Simulation summary

## Al(N(CH3)2)2I adsorbed on Al/Cu-terminated η2-CuAl(001) (axes b < c < a)
detailed balance with unit sticking on optB88-vdW//rev-vdW-DF2 results
remark: the same calculation in rev-vdW-DF2 missed its lab check on binding energies
log₁₀ of the desorption rate coefficient in s⁻¹ at 200 °C: -15.3
log₁₀ of the desorption rate coefficient in s⁻¹ at 300 °C: -9.1
log₁₀ of the desorption rate coefficient in s⁻¹ at 400 °C: -4.8

## Ni(tmeda)Cl2 adsorbed on Al-terminated Ni2Al3(10-11), tmeda: tetramethylethylenediamine
detailed balance with unit sticking on r²SCAN+rVV10//rev-vdW-DF2 results
remark: the same calculation in rev-vdW-DF2 missed its lab check on binding energies; may be bound too weakly, as this method favours another spin
log₁₀ of the desorption rate coefficient in s⁻¹ at 200 °C: -29.5
log₁₀ of the desorption rate coefficient in s⁻¹ at 300 °C: -21.4
log₁₀ of the desorption rate coefficient in s⁻¹ at 400 °C: -15.6

## Al(Me-amd)(C2H5)2 adsorbed on Al-terminated RuAl(100), Me-amd: N,N'-dimethylacetamidinate
detailed balance with unit sticking on r²SCAN+rVV10//rev-vdW-DF2 results
remark: the same calculation in rev-vdW-DF2 missed its lab check on binding energies
log₁₀ of the desorption rate coefficient in s⁻¹ at 200 °C: 0.1